Computed values

crystal	space group	system	method	electron affinity [eV]	measured
AuTeI(001) slab	P21/c, monoclinic	7.1 Å thick layer	GGA-PBEsol	4.63	-
Hf2Sn2TeS3Se4	-	sheet	GGA-PBE	5.72	-
ZnHfO3	R3c	(11-20) surface, 5.3 Å film	GGA-PBEsol	3.86	-
SnO2(0001) slab	P3121, trigonal	8.3 Å thick layer	GGA-PBEsol	5.61	SnO2 (P42/mnm): electron affinity = 4.8 eV